First-principles data

near-interfacial V_O defect with one H atom added, a-ZrO2 on a-Al2O3, 5.4 Å from interface 1 on the amorphous ZrO2 side
functional: HISS
remark: one site in one model; a metastable level in HSE06; the glass itself may hold the carrier; includes a wider rearrangement of the stack; its depth differs with its charge; the same calculation in HSE06 missed its lab check
thermodynamic charge-state transition energy (+1/0) measured from the valence band top of amorphous ZrO2: 5.09 eV
thermodynamic charge-state transition energy (0/-1) measured from the valence band top of amorphous ZrO2: 4.94 eV

O interstitial near the amorphous ZrO2/amorphous SiO2 interface, distance to interface 1 = 0.6 Å, in a-ZrO2, CN(O) = 2 at q = +2, CN(Si) = 2 and CN(Zr) = 1 at q = -2
functional: TASK
remark: one site in one model; includes a wider rearrangement of the stack; the defect moves or rebonds away from this site; not converged with the cell's size; an unsure charge correction; its depth differs with its charge; the same calculation in HSE06 missed its lab check
thermodynamic charge-state transition energy (+1/-2) measured from the valence band top of amorphous ZrO2: 0.79 eV